Relaxed structures from a DFT study of the reaction O-Co(acac)2* + H2O → O-Co(OH)(acac)* + Hacac (co-reactant's ligand exchange; following O-H* + Co(acac)3 → O-Co(acac)2* + Hacac; the grafted Co is bonded to one O and one OH of the surface) on α-cristobalite SiO2(101) with 4.9 single silanols per nm²

They can include metastable forms and reference structures, such as a clean host or a free molecule. Learned potentials proposed many of the starting structures, and made any amorphous part.

A slab (C10CoH31O69Si32), relaxed in r2SCAN+rVV10 with the first 40 atoms held:
143
Lattice="12.8567 0 0 -2.0524 12.6918 0 0 0 27.5" pbc="T T F"
H 7.08 2.814 6
H 3.353 5.987 6
H -0.375 9.16 6
H 8.755 12.333 6
H 1.73 0.184 6.474
H 10.859 3.357 6.474
H 7.132 6.53 6.474
H 3.405 9.703 6.474
O 5.86 1.102 7.332
O 2.133 4.275 7.332
O 11.262 7.448 7.332
O 7.535 10.621 7.332
Si 6.589 2.542 7.355
Si 2.862 5.715 7.355
Si -0.866 8.888 7.355
Si 8.264 12.061 7.355
Si 2.254 0.295 7.843
O 9.267 0.518 7.773
Si 11.383 3.467 7.843
O 5.539 3.691 7.773
Si 7.656 6.64 7.843
O 1.812 6.864 7.773
Si 3.929 9.813 7.843
O 10.941 10.037 7.773
O 0 2.816 7.898
O 9.129 5.989 7.898
O 5.402 9.162 7.898
O 1.675 12.335 7.898
Si 5.232 0.017 8.345
O 2.383 1.84 8.29
Si 1.505 3.19 8.345
O 11.512 5.013 8.29
Si 10.634 6.363 8.345
O 7.785 8.186 8.29
Si 6.907 9.536 8.345
O 4.058 11.358 8.29
O 7.806 2.577 8.414
O 4.078 5.75 8.414
O 0.351 8.923 8.414
O 9.481 12.096 8.414
Si 9.11 1.722 8.847
Si 10.772 11.235 8.848
O 10.408 2.682 8.862
Si 5.377 4.89 8.854
O 6.679 5.847 8.865
Si 1.649 8.071 8.858
O 2.96 9.013 8.864
O -0.776 12.184 8.867
O 5.262 0.621 9.843
O 1.555 3.833 9.819
O 10.679 7.008 9.821
O 6.913 10.149 9.839
O 8.964 1.155 10.35
O 10.483 10.65 10.323
O 5.185 4.308 10.35
O 1.439 7.561 10.382
O 0.173 2.08 11.201
O 9.194 5.317 11.17
Si 9.997 6.72 11.244
O 1.807 11.581 11.223
Si 4.621 0.318 11.299
Si 0.913 3.521 11.257
O 5.502 8.501 11.33
Si 6.289 9.921 11.307
O 3.592 1.52 11.648
O -0.146 4.694 11.6
O 8.975 7.91 11.607
O 5.3 11.136 11.674
Si 11.063 10.786 11.826
Si 9.458 1.384 11.874
Si 5.663 4.487 11.887
Si 1.898 7.698 11.927
O -0.33 10.121 11.863
O 10.925 0.77 12.142
O 7.151 3.903 12.114
O 3.378 7.085 12.122
O -1.651 12.339 12.249
O 9.57 2.953 12.252
Si 8.692 4.301 12.333
O 5.745 6.051 12.288
O 5.785 0.353 12.424
Si 12.495 1.061 12.351
O 2.071 3.553 12.38
O 11.149 6.679 12.382
Si 4.923 7.434 12.406
O 7.48 9.923 12.403
Si 1.122 10.642 12.376
O 1.997 9.234 12.471
Si -0.382 5.819 12.735
O 8.394 0.644 12.821
Si 3.371 2.663 12.772
O 4.651 3.66 12.838
O 0.869 6.837 12.837
Si 8.776 9.032 12.758
O 10.072 9.995 12.838
Si 5.112 12.287 12.81
O 1.11 11.45 13.727
O -0.077 1.754 13.805
O 8.907 5.033 13.784
O 5.032 8.05 13.912
H 0.851 1.722 14.097
H 9.811 4.985 14.125
H 2.763 9.565 14.104
O 2.996 2.017 14.209
H -0.403 4.169 14.238
O -0.715 5.079 14.153
H 8.616 7.339 14.198
H 5.907 8.34 14.2
O 8.469 8.293 14.179
O 5.109 11.686 14.305
H 3.44 1.195 14.491
H 11.297 7.876 14.498
H 4.368 11.122 14.571
O 2.999 9.994 14.959
O 0.501 9.482 15.421
H 6.769 1.446 15.492
Co 1.441 11.083 15.521
O 2.486 12.653 15.474
H 5.299 2.401 15.644
C 11.554 8.005 15.553
H 3.152 9.269 15.58
C -0.733 9.376 15.72
H 12.346 0.539 15.837
H -0.562 7.25 15.809
H 10.646 7.872 16.137
C -1.548 10.423 16.148
O 0.059 12.174 16.067
C 5.945 1.695 16.167
C -1.121 11.741 16.29
H 10.272 10.201 16.357
C 5.188 0.439 16.461
C 12.811 0.102 16.724
H 6.347 2.152 17.068
H 0.475 0.897 17.256
O 1.83 10.641 17.301
H 9.974 12.369 17.348
C 3.188 12.547 17.731
C 2.542 11.361 18.078
H 5.825 0.353 18.49
H 3.025 9.8 19.446
C 2.657 10.827 19.476
H 1.663 10.796 19.926
H 3.316 11.432 20.094

A slab (C10CoH31O69Si32), relaxed in r2SCAN+rVV10 with the first 40 atoms held:
143
Lattice="12.8567 0 0 -2.0524 12.6918 0 0 0 27.5" pbc="T T F"
H 7.08 2.814 6
H 3.353 5.987 6
H -0.375 9.16 6
H 8.755 12.333 6
H 1.73 0.184 6.474
H 10.859 3.357 6.474
H 7.132 6.53 6.474
H 3.405 9.703 6.474
O 5.86 1.102 7.332
O 2.133 4.275 7.332
O 11.262 7.448 7.332
O 7.535 10.621 7.332
Si 6.589 2.542 7.355
Si 2.862 5.715 7.355
Si -0.866 8.888 7.355
Si 8.264 12.061 7.355
Si 2.254 0.295 7.843
O 9.267 0.518 7.773
Si 11.383 3.467 7.843
O 5.539 3.691 7.773
Si 7.656 6.64 7.843
O 1.812 6.864 7.773
Si 3.929 9.813 7.843
O 10.941 10.037 7.773
O 0 2.816 7.898
O 9.129 5.989 7.898
O 5.402 9.162 7.898
O 1.675 12.335 7.898
Si 5.232 0.017 8.345
O 2.383 1.84 8.29
Si 1.505 3.19 8.345
O 11.512 5.013 8.29
Si 10.634 6.363 8.345
O 7.785 8.186 8.29
Si 6.907 9.536 8.345
O 4.058 11.358 8.29
O 7.806 2.577 8.414
O 4.078 5.75 8.414
O 0.351 8.923 8.414
O 9.481 12.096 8.414
Si 9.099 1.716 8.852
O 10.408 2.666 8.867
Si 5.38 4.895 8.85
O 6.682 5.849 8.864
Si 1.648 8.065 8.853
O 2.955 9.014 8.863
Si 10.784 11.242 8.854
O -0.775 12.201 8.864
O 5.222 0.695 9.805
O 1.544 3.799 9.838
O 10.641 6.993 9.832
O 6.964 10.168 9.82
O 8.862 1.125 10.34
O 1.428 7.487 10.345
O 5.201 4.34 10.356
O 10.627 10.705 10.375
O 1.867 11.636 11.232
Si 4.622 0.399 11.273
O 0.11 2.127 11.278
Si 0.901 3.544 11.289
O 9.292 5.29 11.302
Si 10.024 6.734 11.299
O 5.508 8.515 11.258
Si 6.307 9.925 11.266
O -0.128 4.741 11.62
O 5.291 11.138 11.566
O 3.576 1.566 11.687
O 8.989 7.916 11.67
Si 9.394 1.282 11.859
Si 5.713 4.534 11.88
Si 1.963 7.667 11.865
Si -1.715 10.847 11.903
O 10.873 0.637 11.975
O 3.438 7.021 12.004
O 7.177 3.897 12.092
O -0.224 10.307 12.131
O 5.854 0.5 12.315
O 9.538 2.838 12.263
O 5.82 6.09 12.306
O 2.105 9.212 12.281
Si 12.37 1.085 12.355
O 2.054 3.557 12.421
Si 8.724 4.231 12.395
O 11.222 6.767 12.388
Si 4.954 7.451 12.354
O 7.481 9.938 12.376
Si 1.348 10.643 12.433
O -1.667 12.406 12.406
Si 5.04 12.242 12.727
Si 3.403 2.744 12.787
O 4.674 3.737 12.826
Si -0.333 5.881 12.753
O 0.95 6.858 12.84
Si 8.796 9.084 12.784
O 10.106 10.031 12.839
O 8.413 0.482 12.871
O 12.48 1.849 13.797
O 5.15 8.084 13.845
O 1.747 11.383 13.784
O 8.871 4.832 13.895
H 4.89 9.007 13.971
O 4.647 11.471 14.104
H -0.662 12.344 14.101
H 9.764 5.041 14.196
O -0.665 5.158 14.178
H 3.668 11.4 14.167
O 3.156 2.147 14.281
H -0.366 4.245 14.265
O 8.605 8.477 14.274
H 7.766 8.033 14.434
H 11.338 8.22 14.534
H 12.516 1.308 14.591
H 2.134 0.866 14.696
H 3.852 1.626 14.737
O -0.331 12.69 14.949
O -0.01 10.054 15.176
C -1.285 8.144 15.593
Co 1.107 11.487 15.551
H 6.531 1.817 15.681
H -0.565 7.331 15.722
O 4.294 0.3 15.784
C -0.654 9.412 16.067
H 10.67 7.903 16.152
O 2.35 10.251 16.155
C 5.333 0.294 16.532
H 4.49 8.793 16.542
C 6.039 1.609 16.636
H 5.319 2.409 16.814
C 3.354 10.557 16.876
C 3.792 11.854 17.157
O 0.554 11.767 17.309
H 6.793 1.605 17.419
C 4.118 9.374 17.389
C -0.773 9.802 17.406
H 4.68 11.968 17.76
H 3.443 8.723 17.948
C -0.203 10.956 17.937
H 4.953 9.67 18.019
H -1.375 9.184 18.056
C -0.467 11.342 19.364
H -0.937 12.327 19.387
H -1.107 10.623 19.869
H 0.482 11.427 19.896

A slab (C10CoH31O69Si32), relaxed in r2SCAN+rVV10 with the first 40 atoms held:
143
Lattice="12.8567 0 0 -2.0524 12.6918 0 0 0 27.5" pbc="T T F"
H 7.08 2.814 6
H 3.353 5.987 6
H -0.375 9.16 6
H 8.755 12.333 6
H 1.73 0.184 6.474
H 10.859 3.357 6.474
H 7.132 6.53 6.474
H 3.405 9.703 6.474
O 5.86 1.102 7.332
O 2.133 4.275 7.332
O 11.262 7.448 7.332
O 7.535 10.621 7.332
Si 6.589 2.542 7.355
Si 2.862 5.715 7.355
Si -0.866 8.888 7.355
Si 8.264 12.061 7.355
Si 2.254 0.294 7.843
O 9.266 0.518 7.774
Si 11.383 3.467 7.843
O 5.539 3.691 7.774
Si 7.656 6.64 7.843
O 1.812 6.864 7.774
Si 3.929 9.813 7.843
O 10.942 10.037 7.774
O 0 2.816 7.898
O 9.129 5.989 7.898
O 5.402 9.162 7.898
O 1.675 12.335 7.898
Si 5.232 0.017 8.345
O 2.383 1.84 8.29
Si 1.505 3.19 8.345
O 11.512 5.013 8.29
Si 10.634 6.363 8.345
O 7.785 8.186 8.29
Si 6.907 9.536 8.345
O 4.058 11.358 8.29
O 7.806 2.577 8.414
O 4.078 5.75 8.414
O 0.351 8.923 8.414
O 9.48 12.096 8.414
Si 1.646 8.067 8.842
Si 9.104 1.717 8.861
O 10.406 2.674 8.865
Si 5.377 4.894 8.854
O 6.682 5.847 8.865
O 2.958 9.009 8.866
Si 10.786 11.239 8.852
O -0.779 12.204 8.86
O 5.253 0.691 9.807
O 1.529 3.836 9.82
O 10.644 6.98 9.838
O 6.927 10.148 9.838
O 1.386 7.478 10.319
O 8.924 1.147 10.37
O 5.184 4.349 10.364
O 10.648 10.654 10.351
O 1.798 11.65 11.148
Si 4.586 0.392 11.248
O 0.035 2.175 11.21
Si 0.845 3.576 11.25
O 9.197 5.312 11.271
Si 9.991 6.726 11.286
O 5.521 8.477 11.311
Si 6.299 9.897 11.3
O 3.562 1.588 11.615
O -0.166 4.788 11.589
O 8.982 7.935 11.648
O 5.268 11.088 11.646
Si 1.91 7.692 11.829
Si 9.387 1.329 11.915
Si 5.631 4.528 11.909
Si -1.692 10.888 11.874
O 3.37 7.01 11.976
O 10.869 0.747 12.172
O 7.102 3.913 12.16
O 2.101 9.235 12.224
O -0.226 10.3 12.157
O -1.637 12.461 12.23
O 5.788 0.437 12.337
O 9.465 2.892 12.32
Si 12.423 1.129 12.364
O 1.992 3.572 12.386
Si 8.649 4.281 12.403
O 5.743 6.079 12.358
O 11.144 6.737 12.419
Si 4.874 7.439 12.376
O 7.49 9.94 12.397
Si 1.349 10.676 12.396
Si -0.37 5.899 12.747
Si 5.001 12.239 12.749
Si 3.311 2.709 12.758
O 4.578 3.722 12.832
O 0.879 6.921 12.818
Si 8.838 9.11 12.752
O 10.094 10.114 12.815
O 8.357 0.506 12.867
O 1.731 11.435 13.724
O -0.169 1.816 13.824
O 8.834 4.971 13.872
O 4.934 8.084 13.87
H 0.751 1.768 14.13
O 2.949 2.045 14.188
H 9.743 5.023 14.194
O -0.636 5.167 14.181
H 4.16 8.599 14.198
O 4.64 11.507 14.184
H -0.357 4.245 14.251
H 8.446 7.555 14.314
O 8.673 8.489 14.252
H 3.567 1.369 14.539
H 5.366 10.971 14.641
H 6.233 2.829 14.657
H 2.781 6.897 14.653
H 5.972 9.122 14.983
O 2.947 9.455 15.092
H 7.275 9.873 15.108
Co 2.878 11.346 15.211
O 4.979 0.54 15.259
O 6.347 9.936 15.371
C 2.322 7.227 15.583
C 2.03 8.697 15.574
C 5.862 2.676 15.674
H 4.855 3.095 15.704
H 1.421 6.646 15.761
C 5.822 1.208 15.956
C 0.837 9.154 16.123
H -1.349 11.358 16.208
O 1.359 11.467 16.238
H 6.508 3.203 16.371
H 3.04 7.032 16.386
H 0.099 8.416 16.402
C 0.563 10.492 16.413
O 3.923 11.105 16.74
C 6.68 0.665 16.91
C -0.762 10.879 16.996
C 4.63 12.01 17.28
H 7.345 1.338 17.429
H -1.311 10.017 17.367
H -0.621 11.611 17.79
H 6.225 10.808 17.959
C 5.52 11.526 18.384
H 6.06 12.339 18.862
H 4.921 10.993 19.124

A slab (C10CoH29O68Si32), relaxed in r2SCAN+rVV10 with the first 40 atoms held:
140
Lattice="12.8567 0 0 -2.0524 12.6918 0 0 0 27.5" pbc="T T F"
H 7.08 2.814 6
H 3.353 5.987 6
H -0.375 9.16 6
H 8.755 12.333 6
H 1.73 0.184 6.474
H 10.859 3.357 6.474
H 7.132 6.53 6.474
H 3.405 9.703 6.474
O 5.86 1.102 7.332
O 2.133 4.275 7.332
O 11.262 7.448 7.332
O 7.535 10.621 7.332
Si 6.589 2.542 7.355
Si 2.862 5.715 7.355
Si -0.866 8.888 7.355
Si 8.264 12.061 7.355
Si 2.254 0.295 7.843
O 9.267 0.518 7.773
Si 11.383 3.467 7.843
O 5.539 3.691 7.773
Si 7.656 6.64 7.843
O 1.812 6.864 7.773
Si 3.929 9.813 7.843
O 10.941 10.037 7.773
O 0 2.816 7.898
O 9.129 5.989 7.898
O 5.402 9.162 7.898
O 1.675 12.335 7.898
Si 5.232 0.017 8.345
O 2.383 1.84 8.29
Si 1.505 3.19 8.345
O 11.512 5.013 8.29
Si 10.634 6.363 8.345
O 7.785 8.186 8.29
Si 6.907 9.536 8.345
O 4.058 11.358 8.29
O 7.806 2.577 8.414
O 4.078 5.75 8.414
O 0.351 8.923 8.414
O 9.481 12.096 8.414
Si 1.648 8.067 8.842
Si 9.104 1.717 8.857
O 10.405 2.674 8.865
Si 5.377 4.895 8.854
O 6.683 5.845 8.864
O 2.956 9.013 8.865
Si 10.785 11.238 8.855
O -0.778 12.203 8.859
O 5.245 0.682 9.812
O 1.528 3.832 9.823
O 10.624 6.973 9.843
O 6.961 10.162 9.829
O 1.408 7.473 10.321
O 8.914 1.137 10.36
O 5.174 4.361 10.366
O 10.643 10.661 10.356
Si 4.563 0.406 11.249
O 0.013 2.186 11.207
Si 0.831 3.584 11.249
O 5.517 8.465 11.221
O 1.749 11.678 11.18
O 9.172 5.338 11.315
Si 9.97 6.751 11.301
Si 6.297 9.884 11.265
O 3.566 1.623 11.609
O -0.172 4.804 11.581
O 5.251 11.081 11.575
O 8.978 7.976 11.653
Si 1.908 7.708 11.836
Si 9.371 1.331 11.905
Si 5.616 4.553 11.911
Si -1.723 10.897 11.888
O 3.372 7.045 12.03
O 10.85 0.751 12.17
O 7.075 3.911 12.163
O 2.079 9.257 12.208
O -0.261 10.305 12.188
O -1.654 12.475 12.233
O 5.77 0.43 12.338
O 9.435 2.892 12.301
Si 12.403 1.14 12.362
O 1.967 3.571 12.398
Si 8.621 4.283 12.421
O 5.739 6.105 12.354
O 11.137 6.75 12.422
Si 4.892 7.482 12.355
O 7.432 9.923 12.415
Si 1.313 10.683 12.416
Si -0.378 5.912 12.744
Si 4.993 12.223 12.679
O 8.334 0.493 12.845
Si 3.302 2.732 12.761
O 4.551 3.765 12.838
O 0.87 6.939 12.815
Si 8.803 9.127 12.789
O 10.051 10.145 12.827
O -0.201 1.839 13.818
O 5.048 8.248 13.782
O 1.698 11.405 13.765
O 8.771 4.911 13.913
H 0.713 1.787 14.136
O 4.631 11.397 14.089
O 2.968 2.043 14.187
H -0.401 4.238 14.224
H 9.662 5.139 14.204
O -0.613 5.178 14.181
H 5.114 10.562 14.187
H 4.247 8.549 14.26
O 8.695 8.5 14.28
H 8.002 7.85 14.423
H 3.577 1.348 14.509
H 6.285 2.746 14.555
H 2.82 6.862 14.643
O 2.958 9.398 15.091
O 5.034 0.48 15.221
Co 2.904 11.288 15.201
C 2.301 7.177 15.547
C 2.022 8.648 15.546
C 5.944 2.614 15.586
H 4.944 3.045 15.64
H 1.386 6.598 15.648
C 5.898 1.151 15.891
C 0.83 9.122 16.083
H -1.287 11.375 16.249
H 6.62 3.145 16.251
H 0.067 8.398 16.331
O 1.432 11.411 16.291
H 2.955 6.962 16.397
C 0.602 10.456 16.423
O 4.039 11.042 16.671
C 6.772 0.614 16.833
C -0.709 10.862 17.024
C 4.745 11.96 17.197
H 7.448 1.29 17.334
H -1.279 10.005 17.373
H -0.546 11.57 17.836
H 6.355 10.752 17.878
C 5.662 11.49 18.287
H 6.225 12.309 18.729
H 5.077 10.988 19.06

A slab (C10CoH29O68Si32), relaxed in r2SCAN+rVV10 with the first 40 atoms held:
140
Lattice="12.8567 0 0 -2.0524 12.6918 0 0 0 27.5" pbc="T T F"
H 7.08 2.814 6
H 3.353 5.987 6
H -0.375 9.16 6
H 8.755 12.333 6
H 1.73 0.184 6.474
H 10.859 3.357 6.474
H 7.132 6.53 6.474
H 3.405 9.703 6.474
O 5.86 1.102 7.332
O 2.133 4.275 7.332
O 11.262 7.448 7.332
O 7.535 10.621 7.332
Si 6.589 2.542 7.355
Si 2.862 5.715 7.355
Si -0.866 8.888 7.355
Si 8.264 12.061 7.355
Si 2.254 0.294 7.843
O 9.266 0.518 7.774
Si 11.383 3.467 7.843
O 5.539 3.691 7.774
Si 7.656 6.64 7.843
O 1.812 6.864 7.774
Si 3.929 9.813 7.843
O 10.942 10.037 7.774
O 0 2.816 7.898
O 9.129 5.989 7.898
O 5.402 9.162 7.898
O 1.675 12.335 7.898
Si 5.232 0.017 8.345
O 2.383 1.84 8.29
Si 1.505 3.19 8.345
O 11.512 5.013 8.29
Si 10.634 6.363 8.345
O 7.785 8.186 8.29
Si 6.907 9.536 8.345
O 4.058 11.358 8.29
O 7.806 2.577 8.414
O 4.078 5.75 8.414
O 0.351 8.923 8.414
O 9.48 12.096 8.414
Si 9.108 1.719 8.849
Si 10.78 11.239 8.85
O 10.407 2.678 8.863
Si 5.375 4.889 8.85
O 6.678 5.846 8.866
Si 1.649 8.066 8.855
O 2.957 9.015 8.865
O -0.775 12.193 8.865
O 5.254 0.665 9.818
O 1.572 3.853 9.808
O 10.645 6.994 9.834
O 6.889 10.162 9.837
O 8.953 1.127 10.344
O 5.174 4.291 10.338
O 10.574 10.674 10.349
O 1.442 7.507 10.358
O 0.157 2.125 11.168
Si 0.907 3.559 11.237
O 1.876 11.611 11.242
Si 4.634 0.373 11.278
O 9.183 5.359 11.274
Si 10.001 6.754 11.291
Si 6.3 9.939 11.325
O 5.537 8.508 11.358
O 3.57 1.544 11.634
O -0.147 4.732 11.569
O 9.025 7.976 11.675
O 5.296 11.135 11.73
Si 9.463 1.362 11.862
Si 5.675 4.472 11.865
Si 1.938 7.675 11.892
Si -1.716 10.858 11.855
O -0.254 10.214 12.005
O 10.941 0.759 12.111
O 7.147 3.848 12.077
O 3.411 7.028 12.072
O 9.575 2.935 12.206
Si 12.495 1.11 12.324
O 5.785 6.035 12.253
O -1.591 12.42 12.257
O 5.83 0.487 12.359
O 2.055 3.58 12.373
Si 8.676 4.268 12.363
O 11.184 6.71 12.4
Si 4.948 7.409 12.384
O 2.068 9.21 12.354
O 7.52 9.979 12.382
Si 1.269 10.628 12.401
Si 3.359 2.695 12.75
Si -0.352 5.837 12.732
O 8.437 0.6 12.84
O 4.643 3.68 12.833
O 0.911 6.841 12.834
Si 8.831 9.136 12.794
Si 5.082 12.329 12.809
O 10.128 10.093 12.857
O -0.109 1.838 13.773
O 1.457 11.427 13.764
O 8.799 4.866 13.869
O 5.175 8.028 13.876
H 0.816 1.818 14.073
O -0.639 5.071 14.143
O 2.985 2.042 14.192
H -0.439 4.125 14.155
H 9.688 5.067 14.18
O 8.658 8.519 14.288
O 4.829 11.778 14.31
H 3.422 1.212 14.442
H 7.803 8.111 14.462
H 4.553 7.79 14.565
H 11.274 7.781 14.562
H 3.949 12.006 14.643
O 0.548 9.559 15.368
C -1.103 7.903 15.537
H 12.232 0.479 15.583
H -0.254 7.228 15.597
Co 1.32 11.206 15.569
O 4.482 0.029 15.654
C -0.665 9.32 15.665
H 6.495 1.661 15.894
H 5.005 2.588 15.917
O -0.152 12.201 15.908
C -1.584 10.301 16.06
C -1.297 11.652 16.132
H 11.004 7.656 16.287
H 10.258 9.984 16.254
C 5.615 1.892 16.5
C 10.489 12.638 16.485
C 4.838 0.638 16.729
H 9.625 12.135 16.914
H 0.077 0.688 17.182
H 5.925 2.361 17.43
O 1.489 10.812 17.386
C 4.564 0.171 18.01
C 1.928 11.618 18.269
H 4.898 0.762 18.85
C 1.813 11.12 19.678
H 2.336 10.166 19.765
H 0.762 10.929 19.904
H 2.219 11.826 20.398

A slab (C10CoH29O68Si32), relaxed in r2SCAN+rVV10 with the first 40 atoms held:
140
Lattice="12.8567 0 0 -2.0524 12.6918 0 0 0 27.5" pbc="T T F"
H 7.08 2.814 6
H 3.353 5.987 6
H -0.375 9.16 6
H 8.755 12.333 6
H 1.73 0.184 6.474
H 10.859 3.357 6.474
H 7.132 6.53 6.474
H 3.405 9.703 6.474
O 5.86 1.102 7.332
O 2.133 4.275 7.332
O 11.262 7.448 7.332
O 7.535 10.621 7.332
Si 6.589 2.542 7.355
Si 2.862 5.715 7.355
Si -0.866 8.888 7.355
Si 8.264 12.061 7.355
Si 2.254 0.294 7.843
O 9.266 0.518 7.774
Si 11.383 3.467 7.843
O 5.539 3.691 7.774
Si 7.656 6.64 7.843
O 1.812 6.864 7.774
Si 3.929 9.813 7.843
O 10.942 10.037 7.774
O 0 2.816 7.898
O 9.129 5.989 7.898
O 5.402 9.162 7.898
O 1.675 12.335 7.898
Si 5.232 0.017 8.345
O 2.383 1.84 8.29
Si 1.505 3.19 8.345
O 11.512 5.013 8.29
Si 10.634 6.363 8.345
O 7.785 8.186 8.29
Si 6.907 9.536 8.345
O 4.058 11.358 8.29
O 7.806 2.577 8.414
O 4.078 5.75 8.414
O 0.351 8.923 8.414
O 9.48 12.096 8.414
Si 9.107 1.719 8.852
O 10.407 2.678 8.863
Si 5.376 4.89 8.85
O 6.678 5.847 8.865
Si 1.649 8.065 8.851
O 2.955 9.015 8.866
Si 10.783 11.24 8.852
O -0.775 12.197 8.864
O 5.236 0.677 9.813
O 1.562 3.86 9.804
O 10.642 6.999 9.831
O 6.892 10.162 9.836
O 5.178 4.295 10.34
O 1.435 7.484 10.344
O 8.951 1.132 10.351
O 10.609 10.674 10.357
O 0.144 2.149 11.182
Si 0.896 3.583 11.235
Si 4.623 0.406 11.279
O 9.182 5.377 11.287
Si 9.997 6.774 11.291
Si 6.293 9.962 11.322
O 1.86 11.645 11.262
O 5.519 8.538 11.374
O 3.565 1.577 11.648
O -0.158 4.76 11.563
O 9.02 8.001 11.662
O 5.292 11.171 11.694
Si 9.46 1.372 11.871
Si 5.678 4.487 11.866
Si 1.944 7.662 11.869
Si -1.706 10.878 11.871
O 3.414 7.009 12.048
O 10.937 0.77 12.123
O 7.148 3.861 12.086
O -0.243 10.249 12.083
O 9.572 2.946 12.208
O 5.798 6.053 12.242
O 5.833 0.519 12.342
Si 12.49 1.131 12.337
O 2.094 9.208 12.288
O -1.591 12.443 12.26
O 2.05 3.622 12.362
Si 8.677 4.281 12.372
O 11.182 6.744 12.397
Si 4.941 7.416 12.379
O 7.51 10.004 12.384
Si 1.304 10.621 12.408
Si -0.358 5.863 12.729
Si 3.348 2.737 12.758
O 4.64 3.712 12.838
O 0.913 6.858 12.832
Si 8.822 9.157 12.786
Si 5.076 12.351 12.792
O 8.434 0.612 12.858
O 10.12 10.113 12.856
O -0.116 1.853 13.787
O 1.605 11.337 13.807
O 8.803 4.872 13.88
O 5.137 8.027 13.88
H 0.8 1.808 14.111
O -0.655 5.1 14.14
O 2.947 2.116 14.201
H -0.427 4.162 14.169
H 9.695 5.068 14.191
O 8.639 8.53 14.274
O 4.796 11.783 14.285
H 7.783 8.122 14.439
H 3.852 11.624 14.422
H 3.448 1.364 14.567
H 4.599 7.66 14.583
H 11.182 7.797 14.562
O 0.357 9.65 15.349
H 12.009 0.573 15.6
H -0.365 7.31 15.649
C -1.236 7.953 15.551
Co 1.131 11.305 15.565
O 4.224 0.176 15.686
C -0.847 9.387 15.669
H 6.376 1.67 15.842
O -0.435 12.277 15.869
H 4.933 2.654 16.013
C 11.062 10.337 16.069
C -1.561 11.702 16.115
H 10.855 7.691 16.28
H 10.059 9.983 16.263
C 5.551 1.909 16.518
C 10.188 12.644 16.468
C 4.752 0.667 16.744
H 9.295 12.11 16.781
H 12.574 0.625 17.261
H 5.945 2.317 17.445
O 1.355 10.857 17.376
C 4.638 0.096 18.01
C 1.938 11.576 18.254
H 5.118 0.595 18.839
H 2.393 10.024 19.629
C 1.91 11.002 19.639
H 0.872 10.842 19.936
H 2.404 11.646 20.362

A slab (C5CoH23O67Si32), relaxed in r2SCAN+rVV10 with the first 40 atoms held:
128
Lattice="12.8567 0 0 -2.0524 12.6918 0 0 0 27.5" pbc="T T F"
H 7.08 2.814 6
H 3.353 5.987 6
H -0.375 9.16 6
H 8.755 12.333 6
H 1.73 0.184 6.474
H 10.859 3.357 6.474
H 7.132 6.53 6.474
H 3.405 9.703 6.474
O 5.86 1.102 7.332
O 2.133 4.275 7.332
O 11.262 7.448 7.332
O 7.535 10.621 7.332
Si 6.589 2.542 7.355
Si 2.862 5.715 7.355
Si -0.866 8.888 7.355
Si 8.264 12.061 7.355
Si 2.254 0.295 7.843
O 9.267 0.518 7.773
Si 11.383 3.467 7.843
O 5.539 3.691 7.773
Si 7.656 6.64 7.843
O 1.812 6.864 7.773
Si 3.929 9.813 7.843
O 10.941 10.037 7.773
O 0 2.816 7.898
O 9.129 5.989 7.898
O 5.402 9.162 7.898
O 1.675 12.335 7.898
Si 5.232 0.017 8.345
O 2.383 1.84 8.29
Si 1.505 3.19 8.345
O 11.512 5.013 8.29
Si 10.634 6.363 8.345
O 7.785 8.186 8.29
Si 6.907 9.536 8.345
O 4.058 11.358 8.29
O 7.806 2.577 8.414
O 4.078 5.75 8.414
O 0.351 8.923 8.414
O 9.481 12.096 8.414
Si 10.78 11.239 8.848
Si 9.103 1.718 8.856
O 10.406 2.674 8.864
Si 5.374 4.887 8.852
O 6.679 5.844 8.866
Si 1.655 8.07 8.856
O 2.956 9.023 8.861
O -0.777 12.196 8.863
O 5.29 0.721 9.783
O 1.526 3.814 9.836
O 10.63 6.982 9.839
O 6.899 10.167 9.831
O 5.15 4.28 10.33
O 10.585 10.657 10.341
O 8.922 1.136 10.359
O 1.494 7.542 10.377
O 1.75 11.691 11.042
Si 4.56 0.424 11.179
O 0.005 2.218 11.264
Si 0.859 3.596 11.285
O 9.196 5.358 11.328
Si 9.984 6.773 11.303
O 5.518 8.495 11.329
Si 6.282 9.918 11.298
O 3.517 1.606 11.505
O -0.092 4.854 11.629
O 8.987 7.998 11.645
O 5.23 11.105 11.655
Si 9.387 1.35 11.898
Si 5.636 4.462 11.863
Si 1.973 7.779 11.911
Si -1.752 10.889 11.856
O 7.112 3.841 12.06
O -0.271 10.288 12.068
O 10.851 0.732 12.174
O 5.756 6.022 12.232
O 3.421 7.136 12.2
O -1.651 12.464 12.204
O 5.728 0.464 12.3
O 9.496 2.912 12.273
O 2.126 9.356 12.277
Si 1.268 10.748 12.287
Si 12.4 1.129 12.379
O 2.004 3.542 12.432
Si 8.627 4.274 12.398
O 11.166 6.797 12.41
Si 4.996 7.425 12.445
O 7.475 10.003 12.384
Si 3.332 2.659 12.724
Si 4.97 12.305 12.698
O 8.323 0.553 12.845
O 4.598 3.662 12.819
Si -0.341 5.981 12.767
Si 8.792 9.143 12.785
O 10.089 10.112 12.846
O 0.885 7.033 12.851
O 1.615 11.57 13.619
O -0.201 1.759 13.863
O 8.692 4.875 13.9
O 5.403 7.94 13.916
H 3.327 0.869 14.04
O 3.061 1.809 14.089
H 0.719 1.721 14.158
H 9.537 5.205 14.222
O -0.603 5.28 14.212
O 4.514 11.65 14.162
H -0.351 4.356 14.307
O 8.604 8.51 14.262
H 7.739 8.109 14.421
H 4.857 8.557 14.472
H -1.086 8.869 14.636
Co 2.823 10.639 14.728
H 5.159 11.169 14.703
O 1.503 9.464 15.128
O 4.102 9.582 15.501
C -0.683 8.834 15.653
C 0.437 9.816 15.741
H -0.31 7.822 15.813
O 2.499 11.854 16.022
H 3.735 9.01 16.183
H 11.371 9.062 16.35
C 0.308 11.018 16.44
C 1.343 11.94 16.571
H 3.231 1.348 16.734
H -0.628 11.224 16.937
C 3.228 0.483 17.401
H 2.299 0.46 17.965
H 4.075 0.59 18.079
